First-principles data

compound  system  method  remark  computed average energy of the dopant-induced band in the gap above Ev [eV]  computed bottom of the impurity band in the band gap, measured from the valence band maximum [eV]  computed in-gap impurity band top (VBM = 0) [eV]  degree of filling of the impurity band in the forbidden gap [%]  projection of the in-gap impurity band onto the Al atom [%]  weight on the first coordination shell of Al of the impurity band (IB) within the bandgap [%]
aluminum-doped diamond (Fd-3m, 1.56% of C sites substituted, 2.8×10²¹ cm⁻³)  periodic array of neutral dopants, at the undoped r2SCAN lattice, no spin-orbit coupling  TASK on r²SCAN geometries  not checked against measurements; its carriers are neither clearly free nor bound; the valence band edge is ill-defined  0.17  -0.22  0.56  60  11  29